Calculated properties

* Ca₃MoO₆ (C2/m): PET-OMAD-S (machine-learned potential) bulk modulus 122 GPa
* As₂BiPd₂Sb (P2₁): PET-OMat-S (machine-learned potential) bulk modulus 90 GPa
* GaIn₄Sb₆Sc (Pmm2): PET-OMAD-S (machine-learned potential) bulk modulus 43 GPa
* Fe₅Ta₄Zr (P4/mmm), P = 6 GPa: PET-OMat-S (machine-learned potential) bulk modulus 216 GPa
* CdMgSi₂Sr (P4₂/mmc): PET-OMat-S (machine-learned potential) bulk modulus 52 GPa
* Fe₂Ga₂Ir₂TaZr (P4̄m2): MACE-MPA-0 (machine-learned potential) bulk modulus 198 GPa
* NiPd₃ (Cmmm): r²SCAN bulk modulus 178 GPa
* CaCs₂Mg₂Te₄ (C2/m): PET-OMat-S (machine-learned potential) bulk modulus 17 GPa